Relaxed structures from a DFT study of a Ga dangling bond (backed by three N) near the interface of HfO2 on GaN(0001)

They can include metastable forms and reference structures, such as a clean host or a free molecule. Learned potentials proposed many of the starting structures, and made any amorphous part.

A reaction's end (FGa75H4Hf36N75O73, net moment 1 μB), relaxed in r2SCAN:
264
Lattice="11.4785 0 0 -0.4415 11.47 0 0.3635 -0.1144 23.3649" pbc="T T T"
N 6.718 0.413 0.084
N 8.939 2.594 0.067
N 5.777 3.364 0.077
N 2.564 3.972 0.108
N 10.974 4.724 0.143
N 4.894 6.37 0.109
N 1.839 7.023 0.142
N 10.254 7.868 0.098
N 0.998 10.248 0.113
N 0.567 1.582 0.167
N 7.005 8.63 0.209
N 4.168 9.34 0.213
N 8.011 5.631 0.264
N 9.328 10.919 0.327
N 3.665 0.97 0.357
Ga 4.369 4.558 0.715
Ga 0.556 8.425 0.701
Ga 8.822 9.069 0.72
Ga 8.483 0.838 0.78
Ga 10.725 2.906 0.796
Ga 7.545 3.78 0.774
Ga 1.259 5.258 0.793
Ga 9.836 6.107 0.823
Ga 5.843 10.074 0.843
Ga 2.798 10.587 0.762
Ga 5.39 1.615 0.869
Ga 2.242 2.197 0.883
Ga 6.631 6.852 0.939
Ga 3.558 7.597 0.886
Ga -0.337 11.379 0.981
N 8.467 0.751 2.749
N 7.574 3.804 2.748
N 4.442 4.562 2.715
N 0.513 8.382 2.707
N 8.883 9.124 2.724
N 5.376 1.529 2.801
N 2.266 2.246 2.822
N 10.675 2.991 2.774
N 1.356 5.307 2.758
N 9.776 6.091 2.779
N 6.663 6.844 2.845
N 3.577 7.609 2.814
N 5.825 9.964 2.797
N 2.729 10.656 2.756
N -0.376 11.405 2.879
Ga 6.711 0.263 3.424
Ga 3.606 0.968 3.403
Ga 8.902 2.524 3.402
Ga 5.794 3.323 3.389
Ga 2.693 4.047 3.397
Ga 11.083 4.788 3.403
Ga 8.019 5.576 3.422
Ga 4.886 6.321 3.422
Ga 1.796 7.093 3.395
Ga 10.225 7.884 3.38
Ga 7.131 8.654 3.407
Ga 4.056 9.407 3.401
Ga 0.981 10.129 3.421
Ga 9.308 10.901 3.407
Ga 0.501 1.739 3.455
N 5.801 3.294 5.346
N 6.7 0.226 5.367
N 3.598 0.975 5.356
N 0.495 1.746 5.398
N 8.899 2.511 5.368
N 2.702 4.048 5.359
N 11.091 4.799 5.37
N 8.01 5.575 5.375
N 4.906 6.338 5.37
N 1.812 7.095 5.361
N 10.215 7.869 5.355
N 7.13 8.633 5.368
N 4.043 9.389 5.36
N 0.951 10.143 5.378
N 9.323 10.91 5.366
Ga 8.46 0.723 6.009
Ga 5.368 1.496 5.967
Ga 2.273 2.253 5.981
Ga 10.657 3.025 6.03
Ga 7.571 3.786 5.99
Ga 4.471 4.556 5.987
Ga 1.375 5.315 6.005
Ga 9.778 6.085 6.002
Ga 6.674 6.852 5.997
Ga 3.579 7.612 5.997
Ga 0.494 8.365 6.014
Ga 8.891 9.133 6.019
Ga 5.804 9.908 5.994
Ga 2.719 10.66 5.994
Ga 11.092 11.421 5.993
N 5.378 1.474 7.908
N 2.274 2.251 7.929
N 7.579 3.774 7.942
N 4.482 4.553 7.931
N 5.794 9.898 7.945
N 2.71 10.658 7.942
N 11.531 -0.035 7.95
N 8.461 0.704 7.965
N 10.666 3.026 8.005
N 1.377 5.314 7.975
N 9.771 6.073 7.967
N 6.668 6.851 7.958
N 3.575 7.608 7.961
N 0.485 8.362 7.976
N 8.89 9.133 7.988
Ga 3.613 0.981 8.538
Ga 5.798 3.254 8.531
Ga 6.685 0.2 8.588
Ga 0.528 1.731 8.598
Ga 8.888 2.484 8.584
Ga 2.724 4.029 8.552
Ga 11.094 4.823 8.64
Ga 7.993 5.57 8.572
Ga 4.899 6.334 8.594
Ga 1.818 7.099 8.611
Ga 10.199 7.846 8.628
Ga 7.108 8.639 8.607
Ga 4.036 9.393 8.595
Ga 0.935 10.165 8.565
Ga 9.348 10.915 8.629
N 6.694 0.185 10.536
N 3.635 0.984 10.462
N 5.801 3.231 10.454
N 2.76 4.015 10.489
N 7.961 5.558 10.515
N 0.923 10.177 10.5
N 0.557 1.739 10.574
N 8.888 2.457 10.554
N 4.872 6.334 10.561
N 1.798 7.095 10.597
N 10.192 7.821 10.602
N 7.083 8.654 10.567
N 4.02 9.4 10.55
N 9.368 10.919 10.615
N 11.107 4.828 10.652
Ga 7.536 3.754 11.047
Ga 2.364 2.244 11.13
Ga 10.666 3.004 11.081
Ga 4.523 4.508 11.133
Ga 6.658 6.864 11.141
Ga 0.47 8.426 11.121
Ga 2.696 10.698 11.095
Ga 8.426 0.655 11.196
Ga 5.385 1.474 11.166
Ga 1.47 5.257 11.156
Ga 3.567 7.639 11.195
Ga 8.86 9.124 11.219
Ga 11.579 -0.041 11.273
Ga 9.681 6.053 11.304
Ga 5.754 9.931 11.277
O 10.585 2.794 12.933
O 7.475 3.602 12.905
O 2.486 11.014 12.874
O 5.355 1.259 12.968
O 2.502 2.358 13.018
O 4.837 4.234 12.953
O 2.096 5.265 12.957
O 6.442 6.9 12.985
O 0.64 8.633 12.986
O 0.309 0.077 13.142
O 8.311 0.588 13.12
O 9.162 5.988 13.06
O 3.411 7.863 13.079
O 5.642 9.913 13.129
H 9.108 8.635 13.217
Hf 8.807 2.472 13.92
Hf 1.564 7.06 13.883
Hf 0.698 1.943 13.989
Hf 6.536 5.096 14.087
F 9.428 8.399 14.139
Hf 3.901 0.827 14.171
Hf 5.16 8.031 14.194
Hf 3.413 4.373 14.369
Hf 1.211 10.196 14.359
O 4.76 6.034 14.62
O 11.435 6.023 14.651
Hf 6.864 11.101 14.678
Hf 9.438 6.263 14.994
O 6.804 9.03 14.995
O 8.848 4.131 15.053
O 1.857 0.815 15.17
O 1.49 3.429 15.184
O 3.064 10.461 15.184
O 10.449 1.877 15.382
O 2.438 5.938 15.416
O 7.733 1.703 15.531
O 3.979 2.542 15.459
O 1.45 8.293 15.476
O 5.542 0.399 15.565
O 7.447 6.38 15.597
O 6.029 4.111 15.768
O 11.31 10.167 15.825
O 8.542 10.738 15.897
O 4.296 8.385 16.114
Hf 0.7 4.964 16.297
O 9.694 7.906 16.485
Hf 10.703 0.199 16.689
Hf 6.003 2.241 16.71
Hf 7.828 8.838 16.683
O 10.002 5.269 16.793
Hf 9.359 3.175 16.901
Hf 4.178 10.386 16.869
Hf 2.521 2.227 17.046
Hf 2.978 7.139 17.012
O 6.234 10.195 17.138
Hf 0 8.609 17.227
O 2.439 4.359 17.336
O 4.646 5.866 17.307
Hf 6.669 5.491 17.416
O 0.751 6.602 17.492
O 0.839 1.236 17.559
O 7.53 3.479 17.591
O 11.385 3.65 17.621
O 3.548 0.528 17.724
O 6.846 7.535 17.941
O 2.106 8.931 17.863
O 9.794 1.471 18.046
O 4.421 2.837 18.111
O 10.65 10.246 18.224
O 6.136 0.951 18.366
O 8.209 9.588 18.676
Hf 3.82 4.736 18.798
Hf 10.413 5.656 18.824
O 8.446 5.861 18.763
O 4.444 9.873 18.871
O 3.063 6.726 19.077
Hf 11.513 2.293 19.195
O 10.567 7.671 19.154
Hf 6.397 10.597 19.165
O 2.106 2.795 19.328
O 5.866 4.872 19.252
Hf 4.337 1.141 19.635
O 10.057 3.765 19.623
Hf 7.901 7.605 19.731
Hf 2.874 8.945 19.727
Hf 9.655 10.504 19.968
O 11.418 0.591 20.323
O 8.372 0.197 20.442
O 2.368 10.74 20.368
O 6.455 8.956 20.465
O 5.544 2.52 20.7
O 5.725 0.075 20.757
O 1.327 5.169 20.777
O 1.388 7.946 20.879
O 3.886 4.712 20.952
O 9.058 8.748 20.989
O 10.032 5.931 21.054
O 4.026 7.925 21.113
Hf 6.138 4.424 21.162
O 6.892 6.473 21.174
O 2.95 1.515 21.319
O 11.649 2.883 21.286
O 7.924 3.448 21.266
Hf 10.869 7.841 21.289
O 11.168 9.886 21.261
Hf 2.117 3.369 21.425
Hf 2.645 6.455 21.433
Hf 7.099 1.362 21.509
Hf 1.448 -0.039 21.621
Hf 9.973 3.965 21.655
Hf 5.786 8.039 22.067
H 8.271 5.76 22.639
H 3.989 0.961 22.704
H 9.8 10.804 22.68

A reaction's end (FGa75H4Hf36N75O73, net moment 1 μB), relaxed in r2SCAN:
264
Lattice="11.4785 0 0 -0.4415 11.47 0 0.3635 -0.1144 23.3649" pbc="T T T"
N 6.719 0.431 0.076
N 8.95 2.608 0.058
N 5.779 3.383 0.058
N 2.563 3.981 0.102
N 10.979 4.728 0.127
N 4.89 6.385 0.107
N 1.83 7.028 0.121
N 10.251 7.881 0.098
N 0.999 10.259 0.1
N 0.573 1.593 0.164
N 6.999 8.643 0.198
N 4.162 9.351 0.202
N 8.012 5.644 0.26
N 9.328 10.934 0.317
N 3.672 0.983 0.36
Ga 4.369 4.573 0.715
Ga 0.558 8.437 0.7
Ga 8.815 9.086 0.721
Ga 8.484 0.853 0.777
Ga 10.735 2.916 0.807
Ga 7.549 3.796 0.771
Ga 1.259 5.269 0.793
Ga 9.838 6.113 0.818
Ga 5.84 10.088 0.836
Ga 2.799 10.602 0.762
Ga 5.394 1.634 0.868
Ga 2.247 2.204 0.89
Ga 6.635 6.866 0.939
Ga 3.545 7.608 0.883
Ga -0.338 11.392 0.978
N 8.469 0.775 2.742
N 7.575 3.827 2.74
N 4.444 4.584 2.708
N 0.514 8.404 2.698
N 8.881 9.148 2.718
N 5.38 1.554 2.797
N 2.269 2.268 2.821
N 10.678 3.014 2.774
N 1.356 5.328 2.752
N 9.779 6.112 2.77
N 6.664 6.867 2.841
N 3.576 7.63 2.807
N 5.824 9.988 2.789
N 2.729 10.678 2.751
N -0.375 11.426 2.873
Ga 6.713 0.286 3.421
Ga 3.61 0.99 3.402
Ga 8.902 2.548 3.401
Ga 5.798 3.348 3.389
Ga 2.696 4.07 3.396
Ga 11.084 4.813 3.406
Ga 8.022 5.6 3.422
Ga 4.887 6.344 3.421
Ga 1.795 7.116 3.395
Ga 10.224 7.907 3.375
Ga 7.13 8.678 3.406
Ga 4.056 9.429 3.398
Ga 0.982 10.151 3.419
Ga 9.309 10.925 3.405
Ga 0.504 1.76 3.455
N 5.807 3.327 5.345
N 10.216 7.903 5.349
N 6.703 0.256 5.365
N 3.604 1.005 5.353
N 0.499 1.776 5.394
N 8.9 2.545 5.365
N 2.706 4.079 5.356
N 11.091 4.834 5.371
N 8.014 5.61 5.375
N 4.909 6.368 5.369
N 1.812 7.127 5.358
N 7.13 8.663 5.365
N 4.045 9.419 5.355
N 0.954 10.175 5.374
N 9.325 10.944 5.362
Ga 11.538 -0.017 5.99
Ga 8.463 0.758 6.005
Ga 5.373 1.53 5.965
Ga 2.277 2.284 5.977
Ga 10.66 3.057 6.025
Ga 7.576 3.823 5.99
Ga 4.474 4.587 5.987
Ga 1.377 5.347 6.003
Ga 9.78 6.124 6.006
Ga 6.677 6.884 6
Ga 3.58 7.643 5.993
Ga 0.494 8.398 6.011
Ga 8.891 9.168 6.014
Ga 5.805 9.938 5.99
Ga 2.722 10.691 5.99
N 11.538 0.006 7.949
N 5.384 1.518 7.909
N 2.279 2.289 7.925
N 7.585 3.825 7.947
N 4.487 4.588 7.935
N 5.795 9.934 7.943
N 2.715 10.698 7.941
N 8.464 0.752 7.963
N 10.672 3.066 8.002
N 1.38 5.353 7.975
N 9.776 6.13 7.984
N 6.67 6.889 7.971
N 3.575 7.645 7.96
N 0.484 8.405 7.976
N 8.886 9.184 7.985
Ga 3.618 1.022 8.532
Ga 5.81 3.297 8.532
Ga 2.725 4.066 8.544
Ga 6.689 0.237 8.575
Ga 0.535 1.773 8.595
Ga 8.893 2.533 8.577
Ga 11.095 4.863 8.628
Ga 8.002 5.616 8.582
Ga 4.895 6.371 8.589
Ga 1.815 7.14 8.605
Ga 10.198 7.914 8.633
Ga 7.112 8.68 8.608
Ga 4.037 9.429 8.588
Ga 0.941 10.204 8.563
Ga 9.353 10.965 8.619
N 6.701 0.218 10.525
N 3.643 1.031 10.46
N 5.825 3.28 10.466
N 2.761 4.057 10.485
N 4.023 9.438 10.549
N 0.936 10.218 10.503
N 0.568 1.783 10.579
N 8.896 2.517 10.551
N 7.987 5.621 10.555
N 4.86 6.37 10.574
N 1.788 7.141 10.597
N 10.173 7.938 10.634
N 7.092 8.691 10.578
N 9.376 10.982 10.604
N 11.098 4.884 10.668
Ga 5.397 1.513 11.146
Ga 2.373 2.29 11.132
Ga 10.676 3.046 11.079
Ga 7.556 3.807 11.068
Ga 4.522 4.536 11.124
Ga 1.466 5.302 11.138
Ga 6.629 6.905 11.12
Ga 0.476 8.478 11.142
Ga 2.705 10.745 11.083
Ga 8.433 0.721 11.159
Ga 9.723 6.158 11.24
Ga 3.551 7.684 11.192
Ga 8.839 9.229 11.211
Ga 11.588 -0.001 11.258
Ga 5.756 9.963 11.253
O 5.387 1.287 12.946
O 10.623 2.821 12.935
O 7.569 3.739 12.948
O 2.076 5.264 12.945
O 2.523 11.037 12.873
O 2.529 2.415 13.031
O 4.815 4.204 12.954
O 6.528 6.896 13.005
H 8.262 6.895 13.038
O 0.63 8.652 13.016
F 8.554 9.517 13.015
O 0.349 0.07 13.132
O 8.289 0.7 13.074
O 9.168 6.496 13.105
O 3.379 7.878 13.085
O 5.652 9.901 13.12
Hf 8.858 2.494 13.939
Hf 1.525 7.042 13.883
Hf 0.709 1.906 13.98
Hf 6.406 5.061 14.118
Hf 3.972 0.815 14.171
Hf 5.117 8.023 14.205
Hf 3.312 4.307 14.315
Hf 1.264 10.197 14.358
Hf 6.957 10.97 14.492
O 4.7 6.048 14.585
O 11.397 5.972 14.65
O 6.77 8.961 15.03
O 9.07 4.131 15.075
O 1.914 0.798 15.155
O 1.5 3.395 15.195
Hf 9.452 6.206 15.193
O 3.139 10.442 15.165
O 10.504 1.794 15.342
O 2.406 5.888 15.412
O 5.686 0.359 15.507
O 4.007 2.51 15.455
O 1.478 8.263 15.483
O 7.859 1.812 15.617
O 7.444 6.284 15.572
O 6.041 4.083 15.802
O -0.128 10.144 15.818
O 8.542 10.704 15.848
O 4.293 8.367 16.128
Hf 0.692 4.92 16.324
O 9.688 7.936 16.305
Hf 10.722 0.165 16.668
Hf 6.044 2.198 16.709
Hf 7.819 8.875 16.706
Hf 9.331 3.099 16.935
O 9.984 5.274 16.931
Hf 4.248 10.395 16.856
Hf 2.531 2.193 17.03
Hf 2.97 7.111 16.999
Hf 0.026 8.598 17.231
O 6.253 10.144 17.204
O 4.642 5.835 17.291
O 2.413 4.341 17.366
O 0.862 1.162 17.55
O 11.387 3.536 17.545
Hf 6.665 5.456 17.457
O 0.73 6.577 17.496
O 7.529 3.474 17.646
O 3.587 0.514 17.677
O 6.895 7.493 17.918
O 2.044 8.894 17.878
O 9.801 1.406 18.044
O 4.44 2.834 18.098
O 10.636 10.208 18.208
O 6.131 0.92 18.351
O 8.207 9.577 18.698
Hf 3.813 4.722 18.804
Hf 10.42 5.651 18.911
O 8.44 5.825 18.856
O 4.42 9.86 18.859
O 3.077 6.725 19.059
O 10.502 7.679 19.132
Hf 11.549 2.256 19.179
Hf 6.385 10.577 19.209
O 2.152 2.694 19.305
O 5.85 4.884 19.269
Hf 4.324 1.166 19.619
O 10.09 3.722 19.615
Hf 7.898 7.593 19.744
Hf 2.859 8.94 19.721
Hf 9.651 10.493 19.964
O 11.406 0.578 20.316
O 8.361 0.181 20.449
O 2.343 10.736 20.35
O 6.426 8.923 20.455
O 5.546 2.524 20.681
O 1.369 5.116 20.674
O 5.706 0.081 20.756
O 1.356 7.906 20.845
O 3.893 4.7 20.96
O 9.044 8.745 21.006
O 10.083 5.907 21.078
O 3.998 7.917 21.119
Hf 6.149 4.424 21.183
O 6.892 6.465 21.192
O 2.965 1.502 21.332
O 11.681 2.863 21.277
O 7.932 3.437 21.256
Hf 10.851 7.852 21.315
O 11.168 9.882 21.253
Hf 2.143 3.352 21.441
Hf 2.63 6.44 21.412
Hf 7.091 1.364 21.506
Hf 1.447 -0.04 21.624
Hf 9.994 3.921 21.665
Hf 5.765 8.03 22.085
H 8.275 5.767 22.633
H 3.994 0.97 22.706
H 9.793 10.823 22.671

A reaction's end (FGa75H4Hf36N75O73, net moment 1 μB), relaxed in r2SCAN:
264
Lattice="11.4785 0 0 -0.4415 11.47 0 0.3635 -0.1144 23.3649" pbc="T T T"
N 6.722 0.424 0.084
N 0.576 1.602 0.149
N 8.932 2.601 0.054
N 5.781 3.386 0.065
N 2.564 3.985 0.117
N 10.969 4.729 0.138
N 4.887 6.388 0.123
N 10.258 7.878 0.12
N 1.001 10.26 0.116
N 1.844 7.032 0.168
N 7.011 8.643 0.211
N 4.166 9.35 0.214
N 3.664 0.987 0.34
N 8.009 5.645 0.263
N 9.33 10.933 0.328
Ga 4.369 4.572 0.716
Ga 0.562 8.438 0.712
Ga 8.828 9.081 0.728
Ga 8.485 0.849 0.781
Ga 10.717 2.916 0.782
Ga 7.551 3.794 0.767
Ga 1.254 5.267 0.8
Ga 9.835 6.114 0.823
Ga 5.845 10.088 0.841
Ga 2.799 10.602 0.758
Ga 5.391 1.632 0.855
Ga 2.246 2.211 0.885
Ga 6.635 6.863 0.942
Ga 3.557 7.612 0.904
Ga -0.333 11.396 0.97
N 8.469 0.763 2.747
N 7.575 3.815 2.743
N 4.444 4.573 2.714
N 0.516 8.395 2.714
N 8.884 9.137 2.727
N 5.377 1.542 2.789
N 2.268 2.256 2.821
N 10.676 3 2.766
N 1.355 5.316 2.764
N 9.777 6.099 2.779
N 6.665 6.855 2.846
N 3.58 7.622 2.826
N 5.826 9.976 2.794
N 2.734 10.67 2.752
N -0.373 11.419 2.869
Ga 6.711 0.275 3.418
Ga 3.61 0.98 3.399
Ga 0.502 1.75 3.449
Ga 8.903 2.536 3.397
Ga 5.797 3.334 3.384
Ga 2.696 4.057 3.395
Ga 11.082 4.795 3.401
Ga 8.02 5.586 3.421
Ga 4.889 6.331 3.424
Ga 1.797 7.103 3.397
Ga 10.226 7.894 3.377
Ga 7.132 8.666 3.405
Ga 4.058 9.421 3.402
Ga 0.984 10.144 3.415
Ga 9.312 10.914 3.402
N 5.804 3.304 5.341
N 6.701 0.236 5.362
N 3.603 0.985 5.351
N 0.499 1.755 5.392
N 8.9 2.522 5.362
N 2.708 4.056 5.357
N 11.092 4.808 5.369
N 8.011 5.585 5.374
N 4.909 6.346 5.37
N 1.815 7.104 5.36
N 10.217 7.879 5.351
N 7.129 8.643 5.363
N 4.046 9.4 5.359
N 0.955 10.156 5.371
N 9.326 10.922 5.358
Ga 8.462 0.733 6.001
Ga 5.371 1.507 5.964
Ga 2.276 2.261 5.977
Ga 10.659 3.032 6.021
Ga 7.573 3.795 5.985
Ga 4.475 4.564 5.986
Ga 1.379 5.323 5.997
Ga 9.78 6.096 5.996
Ga 6.676 6.863 5.995
Ga 3.582 7.621 5.994
Ga 0.498 8.377 6.003
Ga 8.891 9.146 6.008
Ga 5.807 9.918 5.992
Ga 2.722 10.671 5.99
Ga 11.095 11.431 5.987
N 11.535 -0.029 7.942
N 5.381 1.485 7.904
N 2.279 2.256 7.924
N 7.58 3.783 7.939
N 4.488 4.56 7.932
N 5.798 9.906 7.94
N 2.715 10.667 7.937
N 8.463 0.714 7.955
N 10.669 3.029 7.996
N 1.385 5.32 7.967
N 9.774 6.086 7.965
N 6.668 6.86 7.955
N 3.578 7.614 7.958
N 0.491 8.374 7.961
N 8.888 9.147 7.969
Ga 3.62 0.987 8.537
Ga 5.801 3.26 8.534
Ga 2.729 4.033 8.545
Ga 6.689 0.209 8.579
Ga 0.532 1.734 8.59
Ga 8.888 2.491 8.575
Ga 11.102 4.825 8.609
Ga 7.991 5.58 8.559
Ga 4.9 6.342 8.594
Ga 1.817 7.109 8.6
Ga 10.201 7.875 8.609
Ga 7.117 8.648 8.61
Ga 4.04 9.399 8.588
Ga 0.941 10.172 8.557
Ga 9.349 10.922 8.624
N 6.697 0.193 10.523
N 3.645 0.987 10.462
N 8.887 2.471 10.544
N 5.807 3.237 10.462
N 2.763 4.016 10.482
N 7.971 5.572 10.514
N 4.019 9.402 10.541
N 0.931 10.182 10.492
N 0.564 1.743 10.565
N 11.116 4.824 10.63
N 4.869 6.335 10.568
N 1.793 7.101 10.583
N 10.196 7.855 10.573
N 7.089 8.654 10.56
N 9.372 10.933 10.597
Ga 7.541 3.766 11.045
Ga 2.37 2.244 11.125
Ga 10.669 2.998 11.063
Ga 4.521 4.507 11.136
Ga 1.479 5.264 11.138
Ga 6.647 6.877 11.141
Ga 0.468 8.437 11.118
Ga 2.701 10.7 11.09
Ga 8.432 0.661 11.179
Ga 5.393 1.472 11.173
Ga 9.727 6.078 11.158
Ga 3.557 7.646 11.188
Ga 11.577 -0.043 11.254
Ga 8.862 9.152 11.313
Ga 5.763 9.93 11.251
O 10.589 2.813 12.916
O 7.514 3.686 12.91
O 2.067 5.262 12.941
O 2.485 10.998 12.873
O 5.375 1.244 12.98
O 2.513 2.337 13.011
O 4.81 4.206 12.959
O 9.222 6.244 13.005
O 6.466 6.888 13.003
H 8.783 7.119 12.993
O 0.608 8.621 12.989
O 0.314 0.062 13.121
O 8.303 0.625 13.094
O 3.37 7.864 13.069
O 5.641 9.913 13.096
Hf 8.816 2.487 13.917
Hf 1.521 7.041 13.887
Hf 0.683 1.918 13.965
Hf 6.457 5.077 14.12
Hf 3.902 0.81 14.169
Hf 5.112 8.029 14.186
Hf 3.355 4.336 14.36
Hf 1.202 10.179 14.356
F 8.945 8.198 14.533
O 4.719 6.035 14.608
Hf 6.842 11.102 14.623
O 11.388 5.998 14.661
O 8.937 4.147 15.039
O 6.636 9.078 15.05
O 1.481 3.43 15.108
O 1.831 0.798 15.176
Hf 9.446 6.307 15.182
O 3.063 10.453 15.181
O 10.445 1.82 15.34
O 2.41 5.917 15.397
O 7.737 1.733 15.527
O 3.949 2.507 15.456
O 1.442 8.278 15.477
O 5.555 0.385 15.569
O 7.42 6.298 15.62
O 5.978 4.084 15.788
O 11.272 10.113 15.802
O 8.515 10.726 15.869
O 4.25 8.351 16.122
Hf 0.692 4.908 16.294
Hf 7.858 8.845 16.603
Hf 10.723 0.178 16.676
Hf 6.005 2.224 16.726
O 9.729 7.784 16.726
Hf 9.357 3.139 16.894
O 10.017 5.215 16.877
Hf 4.199 10.343 16.864
Hf 2.507 2.181 17.038
Hf 2.959 7.083 17.021
O 6.238 10.172 17.177
O 2.457 4.325 17.282
O 4.621 5.84 17.318
Hf 0.048 8.605 17.259
O 11.433 3.452 17.442
Hf 6.636 5.49 17.439
O 0.762 6.557 17.479
O 0.871 1.123 17.597
O 7.53 3.495 17.591
O 3.569 0.505 17.714
O 6.829 7.544 17.895
O 2.12 8.897 17.88
O 9.782 1.434 18.028
O 4.397 2.795 18.13
O 10.649 10.231 18.211
O 6.177 0.964 18.384
O 8.214 9.573 18.66
Hf 3.787 4.685 18.812
Hf 10.393 5.776 18.842
O 8.433 5.917 18.798
O 4.433 9.927 18.895
O 3.032 6.678 19.097
Hf 11.522 2.286 19.163
O 10.77 7.727 19.212
Hf 6.423 10.603 19.161
O 2.042 2.908 19.326
O 5.836 4.851 19.261
O 10.138 3.832 19.538
Hf 4.37 1.08 19.64
Hf 7.818 7.644 19.722
Hf 2.89 8.925 19.744
Hf 9.668 10.489 19.953
O 11.448 0.576 20.287
O 8.402 0.192 20.439
O 2.386 10.723 20.391
O 6.432 8.984 20.483
O 5.566 2.499 20.708
O 5.76 0.065 20.778
O 1.295 5.192 20.897
O 9.07 8.715 20.944
O 3.867 4.68 20.96
O 10.04 5.955 21.049
O 1.436 7.977 20.954
O 4.054 7.902 21.095
O 7.951 3.463 21.232
Hf 6.135 4.405 21.165
O 6.854 6.478 21.174
O 2.945 1.532 21.256
O 11.611 2.856 21.267
Hf 10.901 7.856 21.314
O 11.149 9.901 21.296
Hf 2.08 3.371 21.446
Hf 7.132 1.361 21.507
Hf 2.666 6.446 21.471
Hf 1.452 -0.035 21.61
Hf 9.988 3.988 21.609
Hf 5.781 8.043 22.091
H 8.274 5.771 22.636
H 3.99 0.978 22.687
H 9.799 10.814 22.681
